Simulation summary

At the SG4 level, SrNiSeO₆ in P312 (under 2 GPa) shows a cell volume per atom of 12.1 Å3/atom.
According to PBE0-1/3, Na₂InGaSe₄ in I4̄ has a cell volume per atom of 28.5 Å3/atom.
At the r2SCAN level, GaAl₃As₃Sb in R3m shows a cell volume per atom of 24.4 Å3/atom.
According to HSE06, LaZnGa₂ in P4/mmm has a cell volume per atom of 22.1 Å3/atom.
At the PBEsol level, TaCoRh in C2/m shows a cell volume per atom of 13.6 Å3/atom.
At the LC-ωPBE level, In₂Al₅As₄Sb₃ in R3m shows a cell volume per atom of 25.9 Å3/atom.
According to PET-OMAD-S (machine-learned potential), CaCu₂SiS₂Se₂ in Fmm2 has a cell volume per atom of 20.5 Å3/atom.
At the r2SCAN level, lutetium hafnate pyrochlore shows a cell volume per atom of 12.6 Å3/atom.